Relaxed structures from a DFT study of interstitial Ru at the Frank partial of interstitial type in Si (Fd-3m)

They can include metastable forms and reference structures, such as a clean host or a free molecule. Learned potentials proposed many of the starting structures, and made any amorphous part.

The defect in the dipole's cell (RuSi624, charge -2), relaxed in r2SCAN:
625
Lattice="20.0514 -20.3168 -0.0005 20.2121 20.3168 -0.0013 0 0 15.3992" pbc="T T T"
Si 25.349 -12.4 0.016
Si 25.366 -10.058 0.048
Si 18.632 -9.758 0.018
Si 14.099 -9.139 0.006
Si 20.883 -9.017 0.034
Si 14.133 -6.749 0.042
Si 25.569 6.771 0.03
Si 18.812 9.016 0.032
Si 21.063 9.763 0.011
Si 14.329 10.043 0.048
Si 14.343 12.384 0.013
Si 27.653 -9.534 0.088
Si 27.652 -7.156 0.097
Si 20.912 -6.666 0.067
Si 29.922 -6.589 0.098
Si 23.19 -5.986 0.082
Si 16.366 -5.886 0.062
Si 29.954 -4.205 0.126
Si 23.235 -3.612 0.112
Si 16.388 -3.508 0.11
Si 25.52 -2.92 0.135
Si 11.809 -2.798 0.118
Si 18.664 -2.736 0.113
Si 21.045 2.743 0.11
Si 27.869 2.841 0.076
Si 23.321 3.519 0.097
Si 16.459 3.604 0.127
Si 23.339 5.899 0.052
Si 16.504 5.978 0.089
Si 9.777 6.556 0.123
Si 18.784 6.665 0.066
Si 12.043 7.136 0.108
Si 12.042 9.515 0.088
Si 25.439 -0.501 0.207
Si 18.715 -0.366 0.173
Si 27.656 0.32 0.241
Si 20.987 0.372 0.162
Si 14.172 2.897 0.158
Si 9.756 4.161 0.172
Si 14.183 0.48 0.272
Si 11.923 -0.289 0.422
Si 8.297 -1.34 1.476
Si 6.009 -1.139 1.605
Si 31.193 1.375 1.55
Si 5.949 1.122 1.662
Si 33.519 1.135 1.718
Si 22.072 18.343 1.743
Si 19.727 -19.149 1.769
Si 6.406 -4.772 1.842
Si 8.521 -3.634 1.843
Si 35.692 -1.929 1.816
Si 33.529 -1.132 1.827
Si 3.838 1.951 1.751
Si 37.79 1.981 1.761
Si 31.166 3.699 1.843
Si 22.142 16 1.839
Si 19.921 19.155 1.772
Si 24.11 -16.065 1.875
Si 17.541 -15.992 1.855
Si 19.738 -15.204 1.867
Si 26.437 -13.257 1.941
Si 13.052 -13.176 1.878
Si 19.736 -12.872 1.903
Si 15.24 -12.212 1.897
Si 21.974 -12.151 1.92
Si 15.255 -9.853 1.929
Si 10.799 -9.552 1.894
Si 17.487 -9.01 1.946
Si 10.872 -7.182 1.888
Si 33.374 -4.768 1.869
Si 35.646 -4.247 1.869
Si 6.356 4.735 1.899
Si 33.288 4.815 1.851
Si 28.826 7.22 1.888
Si 22.214 9.023 1.939
Si 28.898 9.59 1.89
Si 24.444 9.876 1.919
Si 17.716 12.149 1.918
Si 24.455 12.236 1.885
Si 19.952 12.878 1.897
Si 13.253 13.229 1.938
Si 26.639 13.217 1.867
Si 19.946 15.211 1.858
Si 28.739 -10.449 2.018
Si 21.998 -9.816 1.956
Si 24.275 -9.196 1.975
Si 30.997 -7.507 2.023
Si 24.297 -6.835 2.003
Si 17.514 -6.648 1.983
Si 26.576 -6.229 2.022
Si 12.979 -6.006 1.97
Si 19.777 -5.883 1.997
Si 26.633 -3.829 2.046
Si 12.98 -3.578 2.032
Si 19.816 -3.52 2.034
Si 22.104 -2.796 2.044
Si 15.235 -2.723 2.042
Si 24.478 2.732 2.026
Si 19.893 3.525 2.032
Si 26.735 3.597 2.017
Si 19.928 5.889 1.994
Si 26.727 6.027 1.957
Si 13.112 6.204 2.037
Si 22.191 6.66 1.974
Si 15.394 6.822 2.011
Si 8.691 7.49 2.033
Si 15.419 9.184 1.977
Si 17.695 9.813 1.954
Si 10.957 10.432 2.016
Si 28.921 -3.208 2.05
Si 28.528 -0.812 2.123
Si 22.124 -0.42 2.094
Si 24.384 0.338 2.134
Si 17.578 0.425 2.108
Si 17.605 2.799 2.054
Si 10.792 3.154 2.132
Si 13.073 3.798 2.074
Si 15.314 -0.332 2.168
Si 10.879 0.719 2.424
Si 8.826 -0.069 3.337
Si 5.028 -1.932 3.552
Si 30.817 0.384 3.605
Si 7.149 1.593 3.582
Si 34.614 1.958 3.598
Si 20.746 -18.346 3.696
Si 2.87 -1.165 3.657
Si 36.798 -1.144 3.692
Si 2.833 1.15 3.674
Si 36.772 1.174 3.667
Si 18.893 18.354 3.695
Si 20.818 -16.002 3.786
Si 23.037 -15.267 3.803
Si 16.446 -15.217 3.783
Si 23.068 -12.953 3.842
Si 16.409 -12.892 3.818
Si 18.627 -12.094 3.832
Si 11.946 -10.206 3.822
Si 9.721 -6.531 3.803
Si 5.198 -4.221 3.758
Si 9.748 -4.147 3.791
Si 32.315 -3.985 3.814
Si 32.258 -1.647 3.751
Si 7.441 3.878 3.82
Si 29.976 4.201 3.81
Si 34.482 4.253 3.773
Si 29.981 6.581 3.808
Si 32.103 7.752 3.809
Si 25.602 9.164 3.846
Si 27.752 10.246 3.816
Si 21.068 12.106 3.825
Si 27.811 12.608 3.796
Si 23.284 12.911 3.807
Si 16.623 12.953 3.84
Si 23.241 15.235 3.769
Si 16.655 15.268 3.802
Si 18.868 16.009 3.78
Si 25.35 -12.399 3.866
Si 25.367 -10.057 3.899
Si 18.637 -9.751 3.868
Si 27.654 -9.531 3.939
Si 14.102 -9.139 3.857
Si 20.89 -9.009 3.884
Si 27.639 -7.151 3.949
Si 14.133 -6.749 3.892
Si 20.922 -6.657 3.918
Si 23.203 -5.973 3.932
Si 16.367 -5.885 3.912
Si 27.945 2.815 3.933
Si 23.324 3.518 3.944
Si 23.341 5.898 3.901
Si 16.504 5.978 3.939
Si 18.784 6.665 3.917
Si 25.573 6.771 3.878
Si 18.812 9.017 3.882
Si 12.042 9.516 3.939
Si 21.063 9.763 3.861
Si 14.328 10.047 3.902
Si 14.344 12.389 3.869
Si 29.901 -6.575 3.959
Si 29.997 -4.183 3.968
Si 23.261 -3.596 3.961
Si 16.388 -3.507 3.959
Si 25.556 -2.896 3.974
Si 11.809 -2.799 3.967
Si 18.665 -2.735 3.963
Ru 29.639 -1.532 3.966
Si 25.574 -0.475 4.047
Si 18.718 -0.365 4.024
Si 20.991 0.371 4.014
Si 21.047 2.743 3.958
Si 14.171 2.897 4.008
Si 16.459 3.604 3.977
Si 9.755 4.162 4.022
Si 9.776 6.557 3.973
Si 12.042 7.136 3.958
Si 14.182 0.48 4.122
Si 27.847 0.315 4.172
Si 11.921 -0.29 4.273
Si 8.294 -1.339 5.325
Si 6.006 -1.138 5.454
Si 5.945 1.123 5.511
Si 33.763 1.145 5.547
Si 31.52 1.515 5.529
Si 19.726 -19.147 5.615
Si 35.788 -1.943 5.613
Si 33.66 -1.125 5.551
Si 3.834 1.951 5.599
Si 37.789 1.984 5.604
Si 22.069 18.346 5.59
Si 19.917 19.156 5.614
Si 24.109 -16.066 5.725
Si 17.542 -15.988 5.703
Si 19.74 -15.202 5.715
Si 13.073 -13.151 5.735
Si 15.256 -12.198 5.75
Si 10.8 -9.553 5.747
Si 10.871 -7.182 5.739
Si 6.405 -4.772 5.692
Si 35.649 -4.252 5.731
Si 8.52 -3.633 5.693
Si 31.204 3.784 5.743
Si 6.355 4.735 5.749
Si 33.322 4.85 5.718
Si 28.825 7.222 5.741
Si 28.897 9.593 5.743
Si 24.455 12.236 5.735
Si 19.952 12.878 5.746
Si 26.638 13.217 5.717
Si 19.947 15.211 5.708
Si 22.141 16.002 5.688
Si 26.437 -13.256 5.791
Si 19.74 -12.869 5.753
Si 21.978 -12.146 5.77
Si 15.262 -9.843 5.78
Si 22.004 -9.81 5.806
Si 24.281 -9.185 5.825
Si 17.494 -9.003 5.797
Si 17.518 -6.643 5.833
Si 12.979 -6.007 5.821
Si 19.782 -5.878 5.846
Si 33.367 -4.762 5.773
Si 26.748 3.588 5.845
Si 19.928 5.889 5.843
Si 26.729 6.023 5.803
Si 22.192 6.659 5.823
Si 22.214 9.023 5.788
Si 15.419 9.184 5.829
Si 17.695 9.814 5.804
Si 24.444 9.876 5.768
Si 17.716 12.15 5.769
Si 13.258 13.234 5.8
Si 28.741 -10.447 5.869
Si 31.001 -7.504 5.867
Si 24.308 -6.822 5.855
Si 26.587 -6.2 5.875
Si 26.64 -3.793 5.897
Si 12.98 -3.578 5.882
Si 19.823 -3.515 5.881
Si 28.92 -3.168 5.922
Si 22.112 -2.793 5.889
Si 15.235 -2.723 5.892
Si 22.152 -0.418 5.931
Si 24.491 2.731 5.866
Si 17.606 2.799 5.903
Si 19.894 3.525 5.879
Si 13.072 3.798 5.924
Si 13.111 6.203 5.887
Si 15.393 6.822 5.861
Si 8.691 7.491 5.883
Si 10.959 10.434 5.866
Si 15.315 -0.332 6.018
Si 24.427 0.335 5.958
Si 17.58 0.425 5.958
Si 10.791 3.154 5.982
Si 28.971 -0.734 6.191
Si 10.874 0.718 6.275
Si 8.819 -0.068 7.189
Si 30.902 0.128 7.287
Si 5.025 -1.931 7.401
Si 7.142 1.593 7.433
Si 20.742 -18.345 7.548
Si 32.549 -1.562 7.521
Si 2.867 -1.164 7.506
Si 36.812 -1.142 7.536
Si 2.829 1.151 7.524
Si 36.836 1.174 7.548
Si 34.699 1.958 7.487
Si 18.903 18.353 7.545
Si 20.817 -16.001 7.636
Si 16.459 -15.212 7.639
Si 5.198 -4.22 7.607
Si 9.746 -4.146 7.641
Si 34.504 4.251 7.632
Si 27.809 12.609 7.647
Si 23.241 15.236 7.618
Si 18.874 16.008 7.633
Si 23.037 -15.266 7.653
Si 23.07 -12.951 7.692
Si 16.416 -12.889 7.672
Si 25.351 -12.395 7.716
Si 18.632 -12.091 7.684
Si 11.946 -10.206 7.676
Si 25.371 -10.051 7.748
Si 18.64 -9.75 7.719
Si 14.102 -9.139 7.709
Si 20.891 -9.009 7.734
Si 14.134 -6.748 7.743
Si 9.72 -6.531 7.655
Si 32.267 -3.861 7.669
Si 7.439 3.877 7.67
Si 29.94 4.21 7.671
Si 23.342 5.897 7.749
Si 29.969 6.588 7.669
Si 25.573 6.769 7.725
Si 32.099 7.751 7.661
Si 18.812 9.017 7.731
Si 25.601 9.163 7.696
Si 21.063 9.764 7.71
Si 27.75 10.247 7.668
Si 21.068 12.106 7.675
Si 14.345 12.385 7.724
Si 23.284 12.912 7.656
Si 16.623 12.953 7.693
Si 16.66 15.268 7.66
Si 27.657 -9.521 7.787
Si 27.66 -7.138 7.795
Si 20.921 -6.658 7.768
Si 29.928 -6.56 7.803
Si 23.201 -5.974 7.782
Si 16.368 -5.885 7.762
Si 29.96 -4.163 7.816
Si 23.252 -3.599 7.813
Si 16.391 -3.507 7.809
Si 25.538 -2.894 7.827
Si 11.808 -2.8 7.817
Si 18.669 -2.735 7.811
Si 21.051 2.743 7.804
Si 27.905 2.804 7.781
Si 23.33 3.516 7.786
Si 16.458 3.603 7.825
Si 16.504 5.978 7.788
Si 9.776 6.556 7.823
Si 18.784 6.666 7.765
Si 12.042 7.136 7.809
Si 12.042 9.516 7.789
Si 14.329 10.044 7.755
Si 25.546 -0.475 7.912
Si 18.728 -0.365 7.869
Si 21.007 0.371 7.854
Si 14.171 2.896 7.857
Si 9.754 4.161 7.872
Si 27.824 0.269 7.998
Si 14.18 0.479 7.97
Si 11.92 -0.291 8.121
Si 8.286 -1.339 9.177
Si 31.416 1.389 9.245
Si 5.996 -1.139 9.308
Si 33.747 -1.099 9.444
Si 5.937 1.122 9.364
Si 33.695 1.164 9.376
Si 22.071 18.345 9.443
Si 19.748 -19.148 9.483
Si 6.404 -4.77 9.542
Si 8.52 -3.633 9.543
Si 35.848 -1.944 9.482
Si 3.824 1.95 9.455
Si 37.821 1.986 9.484
Si 22.145 16.002 9.54
Si 19.921 19.156 9.47
Si 24.107 -16.067 9.575
Si 17.549 -15.987 9.559
Si 19.745 -15.201 9.569
Si 26.436 -13.256 9.64
Si 13.06 -13.182 9.581
Si 19.743 -12.868 9.605
Si 15.245 -12.212 9.599
Si 21.98 -12.145 9.621
Si 15.257 -9.854 9.63
Si 10.799 -9.551 9.599
Si 17.489 -9.009 9.647
Si 10.871 -7.181 9.59
Si 33.338 -4.733 9.597
Si 35.633 -4.247 9.578
Si 31.179 3.685 9.561
Si 6.354 4.735 9.598
Si 33.294 4.809 9.561
Si 28.819 7.229 9.598
Si 22.213 9.023 9.637
Si 28.894 9.597 9.597
Si 24.443 9.877 9.617
Si 17.717 12.15 9.62
Si 24.454 12.238 9.585
Si 19.953 12.878 9.597
Si 26.637 13.219 9.568
Si 13.256 13.256 9.642
Si 19.95 15.211 9.562
Si 28.74 -10.445 9.716
Si 22.005 -9.809 9.656
Si 24.282 -9.185 9.675
Si 31.004 -7.501 9.716
Si 24.309 -6.822 9.703
Si 17.515 -6.647 9.683
Si 26.591 -6.205 9.723
Si 12.979 -6.006 9.671
Si 19.778 -5.881 9.696
Si 26.634 -3.798 9.745
Si 12.98 -3.578 9.732
Si 19.817 -3.518 9.732
Si 22.105 -2.794 9.74
Si 15.235 -2.723 9.741
Si 24.475 2.732 9.72
Si 19.894 3.525 9.725
Si 26.729 3.589 9.698
Si 19.928 5.889 9.691
Si 26.725 6.025 9.654
Si 13.112 6.202 9.736
Si 22.19 6.659 9.67
Si 15.395 6.82 9.712
Si 8.691 7.492 9.732
Si 15.42 9.182 9.68
Si 17.696 9.813 9.655
Si 10.958 10.437 9.715
Si 28.916 -3.158 9.78
Si 22.14 -0.419 9.787
Si 24.408 0.338 9.816
Si 17.579 0.424 9.8
Si 17.606 2.799 9.75
Si 10.792 3.153 9.831
Si 13.073 3.797 9.773
Si 15.314 -0.332 9.864
Si 28.839 -0.715 10.043
Si 10.877 0.717 10.123
Si 8.823 -0.068 11.035
Si 30.846 0.084 11.073
Si 5.016 -1.931 11.257
Si 32.52 -1.578 11.345
Si 7.147 1.593 11.279
Si 34.643 1.954 11.326
Si 20.74 -18.348 11.421
Si 2.855 -1.165 11.368
Si 36.834 -1.139 11.41
Si 2.828 1.149 11.388
Si 36.795 1.176 11.393
Si 18.918 18.355 11.411
Si 20.819 -16.003 11.49
Si 23.037 -15.267 11.504
Si 16.449 -15.218 11.488
Si 23.069 -12.953 11.543
Si 16.411 -12.894 11.521
Si 18.628 -12.095 11.533
Si 11.946 -10.214 11.524
Si 9.72 -6.529 11.504
Si 5.199 -4.22 11.459
Si 9.748 -4.144 11.49
Si 32.25 -3.875 11.517
Si 7.44 3.878 11.519
Si 29.943 4.181 11.499
Si 34.49 4.248 11.481
Si 29.974 6.567 11.508
Si 32.096 7.741 11.507
Si 25.6 9.166 11.544
Si 27.747 10.252 11.519
Si 21.068 12.106 11.526
Si 27.809 12.613 11.498
Si 23.284 12.912 11.508
Si 16.623 12.955 11.542
Si 23.243 15.236 11.47
Si 16.653 15.27 11.503
Si 18.869 16.01 11.482
Si 25.351 -12.398 11.566
Si 25.369 -10.055 11.598
Si 18.637 -9.753 11.568
Si 27.655 -9.528 11.637
Si 14.099 -9.142 11.557
Si 20.888 -9.012 11.584
Si 27.654 -7.147 11.645
Si 14.132 -6.752 11.593
Si 20.919 -6.661 11.617
Si 23.199 -5.978 11.631
Si 16.365 -5.887 11.611
Si 27.89 2.816 11.637
Si 23.315 3.519 11.637
Si 23.336 5.899 11.599
Si 16.505 5.976 11.638
Si 18.785 6.665 11.615
Si 25.566 6.772 11.573
Si 18.813 9.017 11.582
Si 12.043 9.515 11.635
Si 21.063 9.763 11.561
Si 14.328 10.05 11.6
Si 14.343 12.394 11.566
Si 29.921 -6.57 11.654
Si 29.935 -4.174 11.681
Si 23.247 -3.603 11.662
Si 16.386 -3.509 11.658
Si 25.534 -2.898 11.68
Si 11.809 -2.798 11.667
Si 18.662 -2.737 11.66
Si 18.713 -0.366 11.717
Si 20.984 0.371 11.7
Si 21.041 2.742 11.654
Si 14.173 2.896 11.707
Si 16.461 3.602 11.675
Si 9.755 4.161 11.721
Si 9.776 6.556 11.672
Si 12.043 7.135 11.656
Si 25.52 -0.477 11.774
Si 14.183 0.48 11.82
Si 27.779 0.298 11.889
Si 11.923 -0.289 11.971
Si 8.294 -1.339 13.023
Si 31.351 1.351 13.081
Si 6.006 -1.138 13.154
Si 5.951 1.123 13.213
Si 33.639 1.155 13.22
Si 19.707 -19.148 13.342
Si 35.814 -1.941 13.331
Si 33.704 -1.106 13.287
Si 3.841 1.951 13.304
Si 37.764 1.978 13.345
Si 22.057 18.347 13.309
Si 19.901 19.155 13.347
Si 24.11 -16.065 13.425
Si 17.54 -15.993 13.409
Si 19.739 -15.206 13.418
Si 13.053 -13.191 13.43
Si 15.238 -12.218 13.447
Si 10.797 -9.552 13.444
Si 10.872 -7.182 13.438
Si 6.406 -4.77 13.393
Si 33.337 -4.74 13.44
Si 35.63 -4.248 13.424
Si 8.522 -3.632 13.393
Si 31.162 3.659 13.403
Si 6.356 4.735 13.448
Si 33.279 4.797 13.41
Si 28.819 7.222 13.435
Si 28.896 9.592 13.44
Si 24.455 12.236 13.435
Si 19.952 12.879 13.448
Si 26.638 13.219 13.418
Si 19.949 15.212 13.408
Si 22.143 16.003 13.39
Si 26.437 -13.257 13.49
Si 19.737 -12.873 13.454
Si 21.975 -12.149 13.47
Si 15.254 -9.858 13.479
Si 22 -9.814 13.506
Si 24.278 -9.191 13.525
Si 17.486 -9.013 13.496
Si 17.511 -6.65 13.532
Si 12.979 -6.006 13.52
Si 19.774 -5.885 13.545
Si 26.707 3.606 13.542
Si 19.928 5.889 13.543
Si 26.717 6.033 13.502
Si 22.19 6.659 13.523
Si 22.213 9.023 13.488
Si 15.42 9.182 13.525
Si 17.696 9.814 13.504
Si 24.444 9.875 13.468
Si 17.715 12.151 13.47
Si 13.255 13.249 13.489
Si 28.74 -10.449 13.566
Si 31.004 -7.513 13.562
Si 24.303 -6.829 13.553
Si 26.585 -6.217 13.574
Si 26.622 -3.812 13.598
Si 12.98 -3.577 13.582
Si 19.811 -3.522 13.581
Si 28.903 -3.178 13.644
Si 22.096 -2.799 13.589
Si 15.235 -2.723 13.592
Si 22.106 -0.424 13.631
Si 24.461 2.734 13.569
Si 17.605 2.799 13.603
Si 19.893 3.525 13.58
Si 13.073 3.798 13.623
Si 13.112 6.203 13.585
Si 15.395 6.82 13.559
Si 8.691 7.49 13.582
Si 10.958 10.429 13.561
Si 15.314 -0.332 13.717
Si 24.358 0.338 13.656
Si 17.579 0.424 13.655
Si 10.792 3.154 13.68
Si 28.791 -0.732 13.886
Si 10.879 0.718 13.973
Si 8.826 -0.07 14.886
Si 30.786 0.05 14.934
Si 5.031 -1.932 15.103
Si 7.152 1.593 15.132
Si 32.484 -1.588 15.202
Si 2.874 -1.164 15.212
Si 2.835 1.15 15.227
Si 34.549 1.929 15.209
Si 20.749 -18.346 15.253
Si 20.818 -16.003 15.338
Si 16.441 -15.226 15.335
Si 5.199 -4.221 15.308
Si 9.748 -4.146 15.34
Si 36.752 -1.146 15.29
Si 36.725 1.17 15.259
Si 29.933 4.194 15.336
Si 34.48 4.233 15.326
Si 27.811 12.609 15.346
Si 23.242 15.235 15.319
Si 16.659 15.272 15.347
Si 18.87 16.01 15.329
Si 18.859 18.358 15.277
Si 23.037 -15.267 15.353
Si 23.068 -12.954 15.392
Si 16.403 -12.901 15.369
Si 18.621 -12.1 15.382
Si 11.946 -10.208 15.37
Si 9.721 -6.531 15.352
Si 32.259 -3.891 15.364
Si 7.442 3.878 15.369
Si 29.973 6.578 15.35
Si 32.094 7.749 15.352
Si 25.601 9.164 15.396
Si 27.75 10.247 15.366
Si 21.068 12.106 15.375
Si 23.284 12.911 15.356
Si 16.62 12.955 15.393
